Q: What does HSE06 give for Ca2ZnSn (P4/mmm)?
A: The volume is 27 Å³/atom.